r²SCAN+rVV10 run on CaGeTe2 (P4/mmm) finished: bulk modulus B0 = 48 GPa
DFT (r2SCAN) run on Sc2Zn (Cmcm), (001) surface finished: surface energy = 1.31 J/m^2
r²SCAN+U run on ZnMnFe₄O₈ (zinc manganese iron oxide) (F4̄3m, cubic) finished: bulk modulus B0 = 178 GPa
r²SCAN+rVV10 run on TlHgSbTe₃ (Cmc2₁, orthorhombic) finished: density = 7.85 g cm⁻³, E_compound − E_competing phases = 19 meV per atom, cohesive energy = 2.43 eV atom⁻¹
r²SCAN+rVV10 run on LiMgSbO₄ (Imma, orthorhombic) finished: density = 4.59 g cm⁻³, E_compound − E_competing phases = 33 meV per atom, cohesive energy = 4.73 eV atom⁻¹
r²SCAN+rVV10 run on Pb₅ZrTi₄O₁₅ (lead zirconium titanium oxide) (P4, tetragonal) finished: mean atomic volume = 13.0 Å^3/atom
DFT (r2SCAN) run on Hf4MoC4 (I4/m) finished: E_form = -0.81 eV atom⁻¹
DFT (r2SCAN) run on intermetallic RbNi₂In₉ (P6/mmm, hexagonal), (101̄0) face, without spin polarization finished: work function = 3.34 eV
DFT (r2SCAN) run on CaNi₄P₃ (calcium nickel phosphide) (Pnma, orthorhombic) finished: density = 5.44 g cm⁻³, E_compound − E_competing phases = 56 meV per atom, cohesive energy = 4.58 eV atom⁻¹, density of states at the Fermi energy = 0.56 per eV per atom
DFT (r2SCAN) run on Pr₂Fe₂Si₂C (C2/m, monoclinic) finished: shear modulus = 60 GPa, elastic modulus (E) = 146 GPa
hybrid DFT (HSE06) run on NaFeTi₃O₈ (sodium iron titanium oxide) (Cm, monoclinic) finished: mean atomic volume = 11.1 Å^3/atom
hybrid DFT (HSE06) run on Al₂CS (R3̄m, rhombohedral) finished: calculated band-gap energy = 2.31 eV
hybrid DFT (HSE06) run on NbSiO₄ (I4₁/amd, tetragonal) finished: calculated band-gap energy = 2.25 eV
DFT (r2SCAN) run on intermetallic HfFeAl₅ (P4/mmm, tetragonal) finished: mean atomic volume = 16.0 Å^3/atom
DFT (r2SCAN) run on intermetallic TiNiPt₆ (P4/mmm, tetragonal), (100) face finished: surface energy = 2.08 J/m^2
DFT (r2SCAN) run on intermetallic Ca₃Ni₃Al (Cmcm, orthorhombic) finished: net spin moment = 0.00 μ_B/atom